Simulation summary

When ordered GeTe<sub>0.75</sub>Se<sub>0.25</sub> [R3m, #160] is calculated with PET-OMAD-S (machine-learned potential), the incompressibility is 40 GPa.
When ZrAl2Mn3 [P4/mmm] is calculated with DFT (PBEsol) (remark: doubtful: it relaxed to a cell whose proportions differ from the given one's by over 8%), the incompressibility is 140 GPa.